{"formula": "GdLiSiO4", "sg": "Pnma, No. 62", "case": "compare: structure", "xc": "GGA-PBEsol", "PBEsol equilibrium volume [Å3/atom]": 12.16, "E_form at the PBEsol level [eV atom⁻¹]": -3.023, "highest PBEsol on-site magnetic moment [μ_B]": 6.78}